compound  system  theory  remark  highest overall climb for the wall to pass the defect (easier direction) [eV]  highest overall climb for the wall to pass the defect (harder direction) [eV]
(Al_Hf, V_O) defect pair at the 180° domain wall parallel to (010) in the polar orthorhombic Pca2₁ phase of HfO$_{2}$  no sign change of the tetragonal X$_{2}$⁻ mode, polar layers in register, net charge +1, defect at fractional positions (0, 0, 0) and (-0.25, -0.25, 0.25) of the nonpolar parent, O site with CN = 3, wall area 53 Å² per defect, wall migration by the shift-inside path (O stays in its cation tetrahedron)  LDA on r2SCAN+rVV10 geometries  not checked against measurements; the wall slides freely from some places; uncorrected for its images' field, which can attract the wall  1.489  1.526